Computed values

Q: What does mBEEF give for Ti5In (Cmmm) (remark: doubtful: it includes the strain energy of another functional's geometry)?
A: The formation energy per atom is -0.12 eV atom⁻¹.

Q: What does vdW-DF-cx give for Lu6In2N (Fm-3m)?
A: The formation energy per atom is -0.71 eV atom⁻¹.